Within RPBE//r2SCAN+rVV10, the removal of one surface atom as SiCl2(g) on Si(111):OH (1 ML OH on the top Si atoms) after substitution of 7.8 OH nm⁻² by Cl (surface unit cell of 1.15 nm²) (remark: not checked against measurements; an upper bound) is found to have a removal energy (at the easiest site found, with any ligands taken from the surface) of 4.11 eV. Within r2SCAN with HSE06 band edges, Na on Zr's site in HfZrO4 [P21] (an ordered alloy) (remark: the host's gap may be too narrow; the carriers probably lie mostly on the host's atoms) is found to have a transition level above valence band (+1/-1) of 1.11 eV and a transition level below conduction band (+1/-1) of 4.60 eV. Within r2SCAN+rVV10, TiO2 in the rutile structure with 4 P in place of Ti and 1 vacant Ti site for every 12 formula units (lowest-energy configuration found, zero stress, space group C2) (remark: not checked against measurements; the rutile cell is partly reconstructed) is found to have a mean bond length of P of 1.534 Å, a shortest bond of P of 1.515 Å, an effective coordination number of P of 4, a largest displacement of P from its ideal site of 0.93 Å, a mean bond length of Ti of 1.895 Å and a shortest bond of Ti of 1.743 Å. an amorphous oxide with a metal composition of In:Ga:Zn = 2:1:1 (no defects introduced) was studied in HSE06 ΔSCF on r2SCAN geometries (remark: such values missed their lab check; a learned potential made the glass), where its change in the mean binding-energy difference O 1s less In 3d (relative to crystalline In2O3, highest of 8 quenched samples) equals 0.07 eV, its scatter (1σ) of the change in the mean binding-energy difference O 1s less In 3d (over 8 quenched samples) equals 0.05 eV, its change in the mean binding-energy difference O 1s less Zn 2p (relative to crystalline ZnO, mean over 8 quenched samples) equals -0.41 eV, its change in the mean binding-energy difference O 1s less Zn 2p (relative to crystalline ZnO, lowest of 8 quenched samples) equals -0.49 eV, its change in the mean binding-energy difference O 1s less Zn 2p (relative to crystalline ZnO, highest of 8 quenched samples) equals -0.21 eV and its scatter (1σ) of the change in the mean binding-energy difference O 1s less Zn 2p (over 8 quenched samples) equals 0.09 eV. Within r2SCAN on HSE06 geometries, the germanium–magnesium complex (GeAl–MgAl) in sapphire (aluminium oxide) (charge -1, spin 1/2, about C3 symmetry, nucleus: Al with 6 O at 1.84 to 1.99 Å, 3.5 Å from the atom with the most spin, mean of 3 alike) (remark: this charge is never the stable one) is found to have a quadrupole coupling eQVzz/h of ²⁷Al of 2.18 MHz and a net spin on the atom (in its Voronoi cell) of 0.002 electrons. Within r2SCAN+rVV10//rev-vdW-DF2, Ru(acac)2(CO)2 adsorbed on Ru(0001) precovered with 5.0 CH3 per nm² (1.59 nm² cell, acac: acetylacetonate) (remark: the same calculation in rev-vdW-DF2 missed its lab check on clean surfaces) is found to have an adsorption energy (negative if bound) of -2.04 eV and a change in adsorption energy from the clean surface (positive if weaker) of 1.66 eV. Cu on Zn's site next to interstitial Li in wurtzite ZnO [P63mc] (charge +1, spin 1/2, about C1 symmetry, nucleus: Li with 3 O at 1.87 to 1.97 Å, 1 Cu at 2.41 Å and 5 Zn at 2.41 to 2.54 Å, part of the defect, 2.41 Å from the atom with the most spin) was studied in PBEsol on HSE06 geometries, where its isotropic ⁷Li hyperfine coupling a equals -0.88 MHz, its axial ⁷Li hyperfine coupling b (A∥ = a + 2b) equals 1.22 MHz, its quadrupole coupling eQVzz/h of ⁷Li equals -0.15 MHz and its net spin on the atom (in its Voronoi cell) equals -0.003 electrons. the gas-phase abstraction Ru(Me-amd)2(CO)2 + CH3 → Ru(CH3NC(CH3)NCH2)(Me-amd)(CO)2 + CH4 (Me-amd: N,N'-dimethylacetamidinate) was studied in transition-state theory with Eckart tunneling on ωB97M-V//ωB97X-D3(BJ) (remark: not checked against measurements), where its log10 of the reaction probability per collision (100 °C, high-pressure limit) equals -8.2, its log10 of the reaction probability per collision (200 °C, high-pressure limit) equals -7.5, its log10 of the reaction probability per collision (300 °C, high-pressure limit) equals -6.9 and its log10 of the reaction probability per collision (400 °C, high-pressure limit) equals -6.5. Vacancy-assisted gallium migration in ditantalum carbide [P-3m1] (substitutional on the Ta site, paired with V_Ta) was studied in PBEsol on r2SCAN geometries (remark: not checked against measurements; activation energies built on it missed their lab check), where its migration barrier (within the (001) plane) equals 3.61 eV, its upper bound on the migration barrier (in all three dimensions) equals 5.38 eV and its top of the highest hop in which the guest moves (above the lowest guest-vacancy pair) equals 3.61 eV. Sb on Al's site in GaAl3P4 [P-43m] (an ordered alloy) was studied in DD-RSH-CAM, where its emission width at 300 K (hole capture at charge +1) equals 0.31 eV. the aqueous cleavage of the Ge-Si bond of GeHF2-SiH3 (a cluster model of SiGe) by HF (3 further explicit waters, etchant at 1 mol/L, direct path with no adduct) was studied in r2SCAN-D4/SMD//B3LYP-D4 (remark: this method missed its lab check), where its Gibbs energy of the product complex relative to the separated reactants (25 °C) equals 1.0 kJ/mol. Fe on Al's site in Ta2AlC [P63/mmc] was studied in PBEsol on r2SCAN geometries (remark: not checked against measurements), where its solution energy (against bulk Fe and bulk Al) equals 1.27 eV. Within r2SCAN, BAs (F-43m) with 6.25% of the B atoms replaced by Mg (2.3×10²¹ cm⁻³) (neutral dopants on a regular lattice, r2SCAN cell of the dopant-free crystal, SOC off) (remark: not checked against measurements) is found to have a Fermi level below the valence band edge (undoped host with as many holes in jellium) of 0.593 eV. The V_Ti–Ar complex in titanium monocarbide [Fm-3m] (Ar in a Ti vacancy surrounded by 5 Ti and 9 C, C host atoms displaced from ideal sites, vacancy creation included, Ar supplied as gas, removed Ti to pure Ti) was studied in RPBE on rescaled r2SCAN geometries (remark: not checked against measurements), where its solution energy (without zero-point energy) equals 10.96 eV and its solution energy (with zero-point energy from r2SCAN) equals 11.01 eV. The reaction Si-OH + CH3OH → Si-OCH3 + H2O of one molecule with one Si-OH bond in OH-containing amorphous SiO2 (OH/Si molar ratio 1/6, cell composition Si36O75H6) (for cleavage of one 1.62 Å bond chosen for its low final-state energy, with attack on Si bound to 4 O and the leaving-group O joining 1 H and 1 Si at 115°) was studied in r2SCAN+rVV10 (remark: this method missed its lab check on reaction energies; the glass is a bond-switching model), where its free energy of reaction (each gas at 1 bar, with the by-product removed to the gas, 25 °C) equals -0.16 eV, its free energy of reaction (each gas at 1 bar, with the by-product removed to the gas, 400 °C) equals -0.13 eV and its free energy of reaction (each gas at 1 bar, with the by-product removed to the gas, 900 °C) equals -0.10 eV. The reaction Sn-O-H* + Zr(NMe2)4 → Sn-O-Zr(NMe2)3* + HNMe2 (next cycle's ligand exchange; following O-H* + SnCl4 → O-SnCl3* + HCl and then O-SnCl3* + H2O → O-SnCl2(OH)* + HCl and then O-SnCl2(OH)* + H2O → O-SnCl(OH)2* + HCl and then O-SnCl(OH)2* + H2O → O-Sn(OH)3* + HCl; the grafted Sn is bonded to one O and one OH of the surface) on α-cristobalite SiO2(101) with 4.9 single silanols per nm² (1.63 nm² cell) was studied in RPBE//r2SCAN+rVV10 (remark: not checked against measurements; the starting surface has a lower form), where its adsorption energy before reaction (negative if bound) equals -0.37 eV, its reaction energy (from the separated reactants to the separated products) equals -0.76 eV, its reaction energy (from the separated reactants to the adsorbed products, before desorption) equals -1.35 eV and its desorption energy of the gaseous product equals 0.59 eV. Within r2SCAN, an O atom (bonded to 3 In; 1.88 Å from the defect) at interstitial H (charge +1; as a hydroxyl; nearest metals In at 2.6 Å, In at 2.8 Å, In at 2.9 Å, In at 2.9 Å and In at 3.1 Å) in amorphous In-Zn-O with In:Zn = 5:1 (remark: not checked against measurements; a learned potential made the glass; without the cell's charged background, about 0.2 eV higher per unit of positive charge; with the core hole its sign may differ) is found to have an initial-state O 1s binding-energy shift (relative to its element's mean in the defect-free film) of 0.27 eV and an initial-state O 1s binding-energy shift (relative to the same atom without the defect) of 0.40 eV. The nitrogen–hydrogen complex (N_C–H_i) in 4H-carborundum [P63mc] (lowest-energy configuration for each charge state) was studied in r2SCAN (remark: the pair may not be bound; not checked against measurements), where its lowest principal value of the elastic dipole (positive if it expands the crystal) (charge +2, Fermi level at the valence band top) equals -5.4 eV, its middle principal value of the elastic dipole (positive if it expands the crystal) (charge +2, Fermi level at the valence band top) equals 0.0 eV and its highest principal value of the elastic dipole (positive if it expands the crystal) (charge +2, Fermi level at the valence band top) equals 6.4 eV. Within r2SCAN, an additional He atom in a-Ti37Al27C36 (in one cell, at the highest saddle of the easiest endless path, with nearby atoms Ti 1.82, Al 2.17, Al 2.36 Å away) (remark: a learned potential made the glass; no mode is imaginary here, as the unstable one also moves the host) is found to have a vibrational frequency of He in the fixed host (lowest of three modes) of 244 cm⁻¹, a vibrational frequency of He in the fixed host (middle of three modes) of 472 cm⁻¹ and a vibrational frequency of He in the fixed host (highest of three modes) of 698 cm⁻¹. Within LAK on r2SCAN geometries, an O atom (neighbours Ga at 1.87 Å (which has 5 O), Ga at 1.88 Å (5 O), In at 2.07 Å (6 O); 3.24 Å from the defect) at an O vacancy holding one H (charge +1; as H on metal; the missing O was bonded to 2 In and 1 Ga; nearest metals Ga at 1.9 Å, In at 2.7 Å, Ga at 3.0 Å, Ga at 3.2 Å and In at 3.2 Å) in amorphous In-Ga-O with In:Ga = 1:2 (remark: such values missed their lab check; a learned potential made the glass) is found to have a quadrupole coupling C_Q of ¹⁷O of 4.05 MHz and a field-gradient asymmetry η of 0.40. The reaction P=O + H2 → P(H)-OH of one molecule with one P=O bond in P-doped amorphous SiO2 (PSG) with eight Si atoms for every P atom (simulation cell Si32P4O74) (one typical 1.45 Å bond, attacked P center with r_P–O = 1.45/1.57/1.58/1.58 Å, O of P=O coordinated by 1 P) was studied in transition-state theory on r2SCAN+rVV10 (remark: not checked against measurements; the glass is a bond-switching model; no tunnelling or back reaction), where its log10 of the prefactor in s⁻¹ (including the zero-point term, 25 °C) equals 11.2, its log10 of the rate constant in s⁻¹ (once the molecule is beside the bond, 400 °C) equals -5.5, its log10 of the rate per bond in s⁻¹ (in equilibrium with the gas at 1 bar, 400 °C) equals -9.9, its log10 of the prefactor in s⁻¹ (including the zero-point term, 400 °C) equals 11.2, its log10 of the rate constant in s⁻¹ (once the molecule is beside the bond, 900 °C) equals 1.4 and its log10 of the rate per bond in s⁻¹ (in equilibrium with the gas at 1 bar, 900 °C) equals -3.0. An O atom (bonded to 4 In; to 3 In without the defect; 2.30 Å from the defect) at an O vacancy (charge +2; the missing O was bonded to 3 In and 1 Zn; nearest metals In at 2.3 Å, In at 2.3 Å, In at 2.6 Å, Zn at 2.7 Å and In at 3.3 Å) in amorphous In-Zn-O with In:Zn = 2:1 was studied in HSE06 on r2SCAN geometries (remark: such values missed their lab check; a learned potential made the glass; includes a lasting rearrangement of the glass), where its quadrupole coupling C_Q of ¹⁷O equals 4.05 MHz. Within rev-vdW-DF2, bond cleavage in HCOOH* to yield HCOO* and H* on Rh(111) with an acetylacetonate adlayer of 1.9 ligands nm⁻² (1.57 nm² cell, acac: acetylacetonate) (remark: this method missed its lab check on clean surfaces' barriers) is found to have an activation barrier from the adsorbed reactant of 0.27 eV and a reverse activation barrier from the separately adsorbed products of 0.82 eV. Within LAK ΔSCF on r2SCAN geometries, the O atom (of those within 4 Å) whose 1s level changes most at an O vacancy (charge 0) in amorphous oxide with a metal composition of In:Ga:Zn = 2:3:1 (remark: not checked against measurements; a learned potential made the glass; some sites may ionize in a larger cell; some sites include a lasting rearrangement of the glass) is found to have a core-level O 1s binding-energy shift (relative to its element's mean in the defect-free film, mean over the 3 sites where it's bonded to 3 In and 1 Zn) of -0.46 eV, a core-level O 1s binding-energy shift (relative to its element's mean in the defect-free film, mean over the 5 sites where it's bonded to 1 In and 2 Ga) of -0.21 eV and a core-level O 1s binding-energy shift (relative to its element's mean in the defect-free film, mean over the 4 sites where it's bonded to 1 In, 1 Ga and 1 Zn) of -0.48 eV. Within HSE06 ΔSCF, an O atom (bonded to 2 Si at 1.64 to 1.67 Å with an angle of 141°; 3.4 Å from the defect's centre; 1.0 Å into the amorphous SiO2 from the Si/SiO2 interface at the channel's upper face) at a Si dangling bond (backed by three Si) (charge 0; spin moment 1 μB; 0.6 Å into the Si from the Si/SiO2 interface at the channel's upper face) in a stack of Hf0.5Zr0.5O2-on-SiO2 dielectric stack on the (001) surface of silicon (remark: atoms' shifts narrowly missed their lab check; one small model of the interface; the mean of any spin-split line) is found to have a core-level O 1s binding-energy shift (relative to the same atom without the defect) of -0.01 eV. CH2CCHC(CH2)O* → CH2C(O)CHCCH* + H* on the Al-terminated NiAl(100) surface was studied in optB88-vdW//rev-vdW-DF2 (remark: the same calculation in rev-vdW-DF2 missed its lab check), where its activation barrier from the adsorbed reactant equals 0.61 eV. The reaction Sn* + 4 F* + 3 Hdmae(g) → Sn vacancy + SnF(dmae)3(g) + 3 HF(g) (dmae = 2-dimethylaminoethoxide) at a top Sn atom (originally bonded to 6 F) on SnF4 surface with (001) orientation (surface unit cell of 1.65 nm²) was studied in RPBE//r2SCAN+rVV10 (remark: r2SCAN+rVV10 missed its lab check on which materials etch), where its overall reaction energy per atom removed equals 2.16 eV. An O atom (neighbours Ga at 1.81 Å (which has 4 O), Zn at 2.01 Å (4 O), Zn at 2.06 Å (5 O), In at 2.24 Å (7 O)) in amorphous oxide with a metal composition of In:Ga:Zn = 1:2:1 (sample 5, generated by quenching, no defect introduced) was studied in LAK ΔSCF on r2SCAN geometries (remark: not checked against measurements; a learned potential made the glass), where its core-level O 1s binding-energy shift (relative to its element's mean in the defect-free film) equals -0.54 eV. Within transition-state theory with Eckart tunneling on ωB97M-V//ωB97X-D3(BJ), the reaction of Al(CH3)3 with HBr to form Al(CH3)2Br and CH4 in the gas phase (remark: this method missed its lab check on rates; overstated, as the saddle lies below the reactants) is found to have a log10 of the rate constant in cm³ molecule⁻¹ s⁻¹ (100 °C, high-pressure limit) of -13.4, a log10 of the rate constant in cm³ molecule⁻¹ s⁻¹ (200 °C, high-pressure limit) of -13.3, a log10 of the rate constant in cm³ molecule⁻¹ s⁻¹ (300 °C, high-pressure limit) of -13.2 and a log10 of the rate constant in cm³ molecule⁻¹ s⁻¹ (400 °C, high-pressure limit) of -13.0. The arsenic–manganese complex (AsN–MnGa) in gallium(III) nitride (charge +2, spin 1, about C3v symmetry, nucleus: Ga with 4 N at 1.93 to 1.95 Å, 5.82 Å from the atom with the most spin, mean of 6 alike) was studied in HSE06 (remark: the isotropic part lacks core polarization), where its principal ⁶⁹Ga hyperfine value (smallest in size) equals 2.01 MHz, its principal ⁶⁹Ga hyperfine value (middle in size) equals 2.11 MHz and its principal ⁶⁹Ga hyperfine value (largest in size) equals 2.31 MHz. Within r2SCAN with a full core hole, an O atom (neighbours Ga at 1.80 Å (which has 4 O), Ga at 1.81 Å (4 O); 3.35 Å from the defect) at an O vacancy (charge 0; the missing O was bonded to 3 Ga; nearest metals Ga at 1.5 Å, Ga at 1.7 Å, Ga at 2.4 Å, Ga at 3.1 Å and Ga at 3.4 Å) in amorphous Ga-Zn-O with Ga:Zn = 5:1 (1 eV smearing, energy calibration from the experimental ZnO peak position) (remark: such values missed their lab check; a learned potential made the glass) is found to have an onset of the O K-edge absorption (where the cross-section reaches 0.25 Mb) of 531.90 eV, a centroid of the O K-edge absorption (over 528 to 548 eV) of 538.23 eV, a peak energy of the O K-edge absorption (1st of 4 peaks) of 534.4 eV, a peak energy of the O K-edge absorption (2nd of 4 peaks) of 536.1 eV, a peak energy of the O K-edge absorption (3rd of 4 peaks) of 538.2 eV and a peak energy of the O K-edge absorption (4th of 4 peaks) of 545.6 eV. Within rev-vdW-DF2, NiCp(NO) adsorbed on Ni-terminated δ-Ni2Si(100) (axes b < a < c) precovered with 4.8 I per nm² (1.05 nm² surface supercell) is found to have a net Bader charge on the adsorbate of -0.13 e, a work function change on adsorption of -0.16 eV and a highest harmonic wavenumber of the adsorbate of 3138 cm-1.